Si4GeC3 (P-43m, No. 215) by DFT (r2SCAN) → cell volume per atom 12.7 Å³ per atom